At the HSE06 on r2SCAN geometries level, an O atom (neighbours Zn at 1.91 Å (which has 3 O), Zn at 1.93 Å (4 O), Zn at 2.07 Å (4 O), In at 2.24 Å (5 O); 2.67 Å from the defect) at an O vacancy (charge +1; the missing O was bonded to 2 In, 1 Ga and 1 Zn; nearest metals Ga at 1.9 Å, Zn at 2.0 Å, In at 2.2 Å, In at 2.3 Å and In at 3.7 Å) in a-InGaZnO4 (cooling rate 270 K/ps) (remark: not checked against measurements; a learned potential made the glass; it may ionize in a larger cell; this form is never the stable one in HSE06) shows a Fermi contact coupling A_iso of ¹⁷O of -68.9 MHz, a ¹⁷O HFC tensor principal value of least magnitude of -63.4 MHz, a principal ¹⁷O hyperfine coupling constant of intermediate magnitude of -64.0 MHz and a largest-magnitude principal component of the oxygen-17 hyperfine interaction of -79.3 MHz.